Simulation summary

At the r2SCAN+rVV10 level, B1 K1 O7 P2 (P-1, No. 2) shows a lowest optical vibration at Γ of 60 cm⁻¹ and a highest vibration at Γ, with the longitudinal shift of 1345 cm⁻¹. According to r2SCAN, ordered In0.5Ga0.25Al0.25P (I-42m, No. 121) has a density of 4.08 g/cm³, an energy above competing phases of 22 meV/atom and a cohesive energy of 3.58 eV/atom. At the HSE06 level, LaOF (P-43m) shows a theoretical least direct gap of 6.49 eV. At the r2SCAN+rVV10 level, K2Be2TeS4 (C2/m) shows a lowest optical vibration at Γ of 85 cm⁻¹ and a highest vibration at Γ, with the longitudinal shift of 609 cm⁻¹. At the HSE06+D3 level, Cd1 Cu4 I4 Se1 (I-4m2, No. 119) shows a net magnetic moment of 0.00 μB per atom. At the an independent-particle absorption spectrum (r2SCAN+rVV10, shifted to HSE06's gap) level, B1 C1 Ca2 F3 (Cmce, No. 64) shows a birefringence at 589 nm of 0.119, a refractive index at 589 nm of 1.49 and a theoretical height of the onset of absorption above the band gap of 0.03 eV. At the r2SCAN, of the electrons alone, at long wavelengths level, Lu1 O6 Sb1 Sr2 (Fm-3m, No. 225) shows a refractive index of 1.930 and a birefringence of 0.000. According to r2SCAN, ordered Rb0.5Na0.5MgF3 (P4mm, No. 99) has a formation energy of -3.50 eV per atom. According to r2SCAN, of the electrons alone, at long wavelengths, Cd1 Te1 (P6_422, No. 181) has a birefringence of 0.346 and a refractive index of 3.150. When Cd1 Te1 (F-43m) is measured, the refractive index is 2.69 (at 10000 nm, 298 K). According to r2SCAN, C2 K2 Pd1 (P-3m1, No. 164) has a formation energy of -0.06 eV per atom. At the r2SCAN+rVV10 level, KPb (R-3m) shows a net magnetic moment of 0.00 μB per atom. At the r2SCAN level, PbPdTe (P213) shows a formation energy of -0.38 eV per atom. At the r2SCAN level, Sc3HgO (Pm-3m) shows a density of 6.87 g/cm³, an energy above competing phases of -81 meV/atom, a cohesive energy of 4.71 eV/atom and a states at Fermi level of 0.44 per eV per atom. According to r2SCAN, Sr5Ga5Si3H2 (R3m) has a volume of 22.9 Å³ per atom. At the r2SCAN level, As3 Ca1 (P-1, No. 2) shows a highest vibration at Γ, without the longitudinal shift of 258 cm⁻¹, a lowest optical vibration of 43 cm⁻¹ and a frequency of Ca in step with its own copies of 155 cm⁻¹. At the r2SCAN level, H1 O5 Sr2 V1 (P2_1/c, No. 14) shows a volume of 14.0 Å³ per atom.